First-principles data

## hydroxylated monoclinic HfO2(-111) surface (2.3 terminal OH/nm², 2.3 bridging OH/nm²), C atom (bonded to 2 H, N and C) of intact adsorbed HNEtMe, 0.76 nm⁻² coverage
r2SCAN+rVV10 results
minimum C–H bond length: 1.09 Å
longest C–H bond length: 1.10 Å
C-N bond distance: 1.48 Å
bond distance R(C–C): 1.51 Å
z coordinate relative to the highest non-hydrogen atom of the slab without adsorbate: 1.5 Å